First-principles data

r2SCAN+rVV10 gives C17H15ClO2 (P21) a Cl 3p orbital occupancy per atom of 5.1 and a mean energy of the filled chlorine 3p states measured from the valence band edge of -3.66 eV.

r2SCAN predicts that LaTiPt2Zn (I-4m2) has a Pt 5d orbital occupancy per atom of 9.0, a mean energy of the filled platinum 5d states measured from the Fermi level of -3.83 eV, a Zn 3d orbital occupancy per atom of 10 and a mean energy of the filled zinc 3d states measured from the Fermi level of -7.31 eV.

r2SCAN+rVV10 gives C8H20Br4N2Pb (P2_1/c) a N 2p orbital occupancy per atom of 3.9, a mean energy of the filled nitrogen 2p states measured from the valence band edge of -8.36 eV, a H 1s orbital occupancy per atom of 0.6, a mean energy of the filled hydrogen 1s states measured from the valence band edge of -5.82 eV, a Pb 6s orbital occupancy per atom of 2.0 and a mean energy of the filled lead 6s states measured from the valence band edge of -6.71 eV.

r2SCAN predicts that HfTaV4 (F-43m) has a Hf 5d orbital occupancy per atom of 3.1, a mean energy of the filled hafnium 5d states measured from the Fermi level of -1.31 eV, a Ta 5d orbital occupancy per atom of 4.0, a mean energy of the filled tantalum 5d states measured from the Fermi level of -1.27 eV, a V 3d orbital occupancy per atom of 4.0 and a mean energy of the filled vanadium 3d states measured from the Fermi level of -1.10 eV.

r2SCAN+rVV10 predicts that Ba3SiO (Imma) has a Ba 5p orbital occupancy per atom of 5.9, a mean energy of the filled barium 5p states measured from the valence band edge of -13.93 eV, a Si 3p orbital occupancy per atom of 4.2, a mean energy of the filled silicon 3p states measured from the valence band edge of -0.98 eV, an O 2p orbital occupancy per atom of 5.3 and a mean energy of the filled oxygen 2p states measured from the valence band edge of -3.72 eV.

r2SCAN gives Sr3In2Al2 (C2/m) an In 5s orbital occupancy per atom of 1.4, a mean energy of the filled indium 5s states measured from the Fermi level of -5.18 eV, an In 5p orbital occupancy per atom of 2.7, a mean energy of the filled indium 5p states measured from the Fermi level of -1.29 eV, an Al 3p orbital occupancy per atom of 2.7 and a mean energy of the filled aluminum 3p states measured from the Fermi level of -1.92 eV.

r2SCAN+rVV10 gives Y5Ge2Sb2 (Cmce) a Sb 5s orbital occupancy per atom of 1.5, a mean energy of the filled antimony 5s states measured from the Fermi level of -9.79 eV, a Sb 5p orbital occupancy per atom of 3.9 and a mean energy of the filled antimony 5p states measured from the Fermi level of -2.95 eV.

r2SCAN predicts that Sc6Pd5Ge (P2/m) has a Ge 4p orbital occupancy per atom of 3.4 and a mean energy of the filled germanium 4p states measured from the Fermi level of -2.80 eV.

r2SCAN predicts that TlBa2YF8 (I-4m2) has a Tl 6s orbital occupancy per atom of 1.9, a mean energy of the filled thallium 6s states measured from the valence band edge of -1.86 eV, a Tl 6p orbital occupancy per atom of 0.4, a mean energy of the filled thallium 6p states measured from the valence band edge of -3.20 eV, a Ba 5p orbital occupancy per atom of 5.9 and a mean energy of the filled barium 5p states measured from the valence band edge of -10.18 eV.

r2SCAN gives Fe2Pd5Cu (I4/mmm) a Fe 3d orbital occupancy per atom of 6.3, a mean energy of the filled iron 3d states measured from the Fermi level of -3.99 eV, a Pd 4d orbital occupancy per atom of 9.4, a mean energy of the filled palladium 4d states measured from the Fermi level of -2.92 eV, a Cu 3d orbital occupancy per atom of 9.8 and a mean energy of the filled copper 3d states measured from the Fermi level of -2.28 eV.

r2SCAN+rVV10 gives Ba4RhI2Cl (P2/m) a Ba 5p orbital occupancy per atom of 6.0, a mean energy of the filled barium 5p states measured from the Fermi level of -14.71 eV, a Rh 4d orbital occupancy per atom of 9.0, a mean energy of the filled rhodium 4d states measured from the Fermi level of -2.14 eV, an I 5p orbital occupancy per atom of 5.7 and a mean energy of the filled iodine 5p states measured from the Fermi level of -5.23 eV.

r2SCAN predicts that CeRh2 (Fd-3m) has a Ce 5d orbital occupancy per atom of 2.3, a mean energy of the filled cerium 5d states measured from the Fermi level of -2.78 eV, a Ce 4f orbital occupancy per atom of 1.2, a mean energy of the filled cerium 4f states measured from the Fermi level of -0.64 eV, a Rh 4d orbital occupancy per atom of 8.2 and a mean energy of the filled rhodium 4d states measured from the Fermi level of -2.61 eV.

r2SCAN predicts that VFe2Ir5 (Fmm2) has a V 3d orbital occupancy per atom of 3.9, a mean energy of the filled vanadium 3d states measured from the Fermi level of -2.39 eV, a Fe 3d orbital occupancy per atom of 6.5, a mean energy of the filled iron 3d states measured from the Fermi level of -3.50 eV, an Ir 5d orbital occupancy per atom of 7.9 and a mean energy of the filled iridium 5d states measured from the Fermi level of -3.76 eV.

r2SCAN+U+rVV10 gives RbMnBrCl2 (R-3m) a Rb 4p orbital occupancy per atom of 6.0, a mean energy of the filled rubidium 4p states measured from the valence band edge of -9.57 eV, a Mn 3d orbital occupancy per atom of 5.2, a mean energy of the filled manganese 3d states measured from the valence band edge of -2.82 eV, a Br 4p orbital occupancy per atom of 5.7 and a mean energy of the filled bromine 4p states measured from the valence band edge of -1.65 eV.

r2SCAN+rVV10 gives C4H6N2O4 (P-1) a C 2p orbital occupancy per atom of 2.1, a mean energy of the filled carbon 2p states measured from the valence band edge of -5.44 eV, a H 1s orbital occupancy per atom of 0.6, a mean energy of the filled hydrogen 1s states measured from the valence band edge of -5.96 eV, an O 2p orbital occupancy per atom of 4.5 and a mean energy of the filled oxygen 2p states measured from the valence band edge of -3.19 eV.

r2SCAN gives Hf4IrCu3 (Pmmm) a Hf 5d orbital occupancy per atom of 3.2, a mean energy of the filled hafnium 5d states measured from the Fermi level of -2.54 eV, an Ir 5d orbital occupancy per atom of 7.9, a mean energy of the filled iridium 5d states measured from the Fermi level of -3.63 eV, a Cu 3d orbital occupancy per atom of 9.6 and a mean energy of the filled copper 3d states measured from the Fermi level of -3.47 eV.

r2SCAN gives Cm2Tl3Pb3 (Pmmm) a Tl 6p orbital occupancy per atom of 1.7, a mean energy of the filled thallium 6p states measured from the Fermi level of -2.88 eV, a Pb 6s orbital occupancy per atom of 1.6, a mean energy of the filled lead 6s states measured from the Fermi level of -8.38 eV, a Pb 6p orbital occupancy per atom of 2.3 and a mean energy of the filled lead 6p states measured from the Fermi level of -2.47 eV.

r2SCAN gives Mg2Pd9As (P4/mmm) a Pd 4d orbital occupancy per atom of 9.4, a mean energy of the filled palladium 4d states measured from the Fermi level of -2.62 eV, an As 4s orbital occupancy per atom of 1.8, a mean energy of the filled arsenic 4s states measured from the Fermi level of -11.11 eV, an As 4p orbital occupancy per atom of 3.2 and a mean energy of the filled arsenic 4p states measured from the Fermi level of -4.92 eV.

r2SCAN+rVV10 gives C20H11N3 (P-1) a C 2p orbital occupancy per atom of 2.7, a mean energy of the filled carbon 2p states measured from the valence band edge of -5.37 eV, a H 1s orbital occupancy per atom of 0.7, a mean energy of the filled hydrogen 1s states measured from the valence band edge of -6.49 eV, a N 2p orbital occupancy per atom of 3.6 and a mean energy of the filled nitrogen 2p states measured from the valence band edge of -4.80 eV.

r2SCAN gives Mg3Cu2Al7 (R-3m) a Cu 3d orbital occupancy per atom of 9.7, a mean energy of the filled copper 3d states measured from the Fermi level of -4.10 eV, an Al 3p orbital occupancy per atom of 2.6 and a mean energy of the filled aluminum 3p states measured from the Fermi level of -3.87 eV.

r2SCAN predicts that RbTaTeO6 (Imma) has a Te 5p orbital occupancy per atom of 1.2, a mean energy of the filled tellurium 5p states measured from the valence band edge of -5.62 eV, an O 2p orbital occupancy per atom of 5.0 and a mean energy of the filled oxygen 2p states measured from the valence band edge of -2.23 eV.

r2SCAN+rVV10 predicts that La2GeP (Cmcm) has a La 5d orbital occupancy per atom of 2.1, a La 4f orbital occupancy per atom of 0.1, a mean energy of the filled lanthanum 4f states measured from the Fermi level of -1.94 eV, a Ge 4s orbital occupancy per atom of 1.4, a mean energy of the filled germanium 4s states measured from the Fermi level of -8.31 eV and a Ge 4p orbital occupancy per atom of 2.7.

r2SCAN predicts that LaPd2In5 (Immm) has a La 5d orbital occupancy per atom of 1.9, a mean energy of the filled lanthanum 5d states measured from the Fermi level of -2.17 eV, a La 4f orbital occupancy per atom of 0.2, a mean energy of the filled lanthanum 4f states measured from the Fermi level of -1.45 eV, a Pd 4d orbital occupancy per atom of 9.3 and a mean energy of the filled palladium 4d states measured from the Fermi level of -3.51 eV.

r2SCAN+rVV10 predicts that SnSb7 (Pm) has a Sb 5p orbital occupancy per atom of 3.2 and a mean energy of the filled antimony 5p states measured from the Fermi level of -3.16 eV.